Simulation summary

| compound | case | method | transition level (+3/+1) above Ev [eV] | donor level (+1/0) above Ev [eV] | acceptor level (0/-1) above Ev [eV] |
|---|---|---|---|---|---|
| 4H-silicon carbide | F–Ti complex (F_C–Ti_Si) | r2SCAN | 0.63 | 1.62 | 2.19 |